When Na9CoGe6O18 (R3c) is calculated with r²SCAN+rVV10, the bulk modulus B is 90 GPa.

When SrGaSn (P-6m2) is calculated with DFT-LDA, the bulk modulus B is 47 GPa.

When YTc2 (C2/c) is calculated with r2SCAN meta-GGA, the bulk modulus B is 153 GPa.

We ran r2SCAN meta-GGA on Ta7O16(BO3) (Pm) and found that its bulk modulus B is 146 GPa.

We ran r2SCAN meta-GGA on CuAuSiTe3 (P21) and found that its bulk modulus B is 57 GPa.

When Ni5O4(SO4) (R-3m) is calculated with r²SCAN+U, the bulk modulus B is 148 GPa.

When Zr2BP (P63/mmc) is calculated with DFT (PBEsol), the bulk modulus B is 158 GPa.

When Cu6Zn3As4S12 (R3) is calculated with r²SCAN+rVV10, the bulk modulus B is 72 GPa.